r2SCAN predicts that orthorhombic B4InP5 (space group Imm2) has a density of states within about 0.4 eV of the Fermi level of 0.052 states/eV per atom.
r²SCAN+rVV10 gives Br_{Te} (site 2 of 4) in trigonal Mo2Se2Te4Ti (space group P3m1) (1 in 16) a lattice constant a of 3.514 Å, a lattice constant c of 20.96 Å, a mean distance from the doped site to its 3 nearest neighbours of 2.619 Å and a change in volume per atom of -1.387 %.
HSE06 predicts that the (001) monoclinic Co2Fe surface (space group C2/m) (7.9 Å film) has a work function of 3.74 eV.
PBEsol gives hexagonal GaHf3N2 (space group P63/mmc) an elastic constant C33 of 313.5 GPa, an elastic constant C44 of 139.2 GPa and a Poisson's ratio (Hill average) of 0.236.
HSE06 predicts that CoCu2Al4 (space group C2/m) (remark: doubtful: it includes the strain energy of another functional's geometry) has a formation energy of -0.01 eV/atom.
r2SCAN predicts that orthorhombic NbNiZr7 (space group Fmm2) has a volume of 20.8 Å³/atom.
PBEsol+SOC predicts that a two-dimensional crystal of trigonal NiS4Ta2 (space group P-3m1) (1 layer) has a density of states within about 0.2 eV of the Fermi level of 0.566 states/eV per atom, a largest spin moment on one atom of 0.352 μB and a largest orbital moment on one atom, in size of 0.034 μB.
HSE06 predicts that a neutral Xe interstitial in BaPbO3 (space group Imma) (30-atom cell, from the pure elements) (remark: doubtful: it includes the strain energy of another functional's geometry) has a formation energy of 8.23 eV.
PBEsol+DMFT gives neutral La_{i} in tetragonal FeIn5La (space group P4/mmm) (28-atom cell) (remark: not the ground state) a largest lasting moment of a d shell in the paramagnet of 1.276 μB and a largest instantaneous moment of a d shell of 2.106 μB.
GW (G0W0@r²SCAN) predicts that rhombohedral Ca2HN (space group R-3m) has a calculated smallest direct gap of 2.999 eV.
HISS gives the (110) monoclinic Al3Ru5Ti2 surface (space group P2/m) (11.1 Å film) (remark: doubtful: it includes the strain energy of another functional's geometry) a surface energy of 3.09 J/m2.
PBEsol predicts that the (10-10) hexagonal IrSnU surface (space group P-62m) (6.3 Å film) has a density of states within about 0.2 eV of the Fermi level of 2.406 states/eV per atom, a spin polarisation near the Fermi level of 74.82 % and a largest spin moment on one atom of 2.088 μB.
GFN1-xTB (tight binding) gives Pb substituting for Ti (3-fold site) in TiO (space group P-62m) (1 in 18) a density of states within about 0.4 eV of the Fermi level of 1.562 states/eV per atom.
PBEsol predicts that the (11-20) surface of InGa4P2Sb3 (space group R3m) (8.4 Å film) has an ionization energy of 4.80 eV.
HSE06 gives Ir_{Co} (site 1 of 2) in monoclinic Co3O6Y (space group C2/m) (1 in 9) (remark: doubtful: it includes the strain energy of another functional's geometry) a substitution energy of 2.55 eV.
LDA predicts that CaNiSiGe2 (space group I4mm) has a density of states within about 0.2 eV of the Fermi level of 0.329 states/eV per atom.
r2SCAN gives a neutral Ga-on-Al antisite (site 5 of 6) in GaAl6N3P4 (space group R3m) (42-atom cell) a mean outward shift of the defect site's first shell of neighbours of 0.000 Å and a largest shift of a host atom of 0.010 Å.
v2-sregTM gives Ba2Pt2Al3 (space group C2/m) a density of states within about 0.4 eV of the Fermi level of 0.571 states/eV per atom.
TM predicts that Y_{Ca} (site 2 of 2) in orthorhombic CaPd3Si2 (space group Imm2) (1 in 6) (remark: doubtful: it includes the strain energy of another functional's geometry) has a substitution energy of -0.27 eV.
r2SCAN gives Bi substituting for Sn (site 1 of 3) in Ca2IrPd3Sn4 (space group P-4m2) (1 in 16) a lattice constant a of 4.426 Å, a lattice constant c of 11.29 Å, a mean distance from the doped site to its 4 nearest neighbours of 2.818 Å and a change in volume per atom of 1.091 %.
MGGAC predicts that a two-dimensional crystal of monoclinic ordered Hf0.5Zr0.5S1.5Se0.5 (space group C2/m) (1 layer) has a calculated smallest direct gap of 1.544 eV.
vdW-DF-cx predicts that HfTa4C3N (space group Cm) (remark: doubtful: it includes the strain energy of another functional's geometry) has an energy of mixing from HfTa4N4 and HfTa4C4 in the I4/m structure of 0.154 meV/atom.
HSE06 gives the (010) monoclinic ordered Ga2Se1.5Te1.5 surface (space group Cm) (6.1 Å film) a calculated band gap of 2.23 eV.
r2SCAN gives As_{Cu} in NiAs-type CuSn (space group P63/mmc) (12.5% As) a density of states within about 0.4 eV of the Fermi level of 0.358 states/eV per atom.